trigonal ReLi2Br6 (space group P-31m, No. 162); r²SCAN+rVV10 (remark: not the ground state); formation energy: -1.23 eV/atom
rhombohedral TaV2MgO6 (space group R3, No. 146); HSE06; largest spin moment on one atom: 2.470 μB
triclinic Hg3GeO4 (space group P1, No. 1), under biaxial strain of +0.75% in the (100) plane; r²SCAN+rVV10; calculated smallest direct gap: 2.485 eV
SrO (space group Pm-3m); r²SCANh; calculated smallest direct gap: 4.144 eV; vs observed: SrO (NaCl structure, Fm-3m): smallest direct gap 5.79 eV (2 K, at X)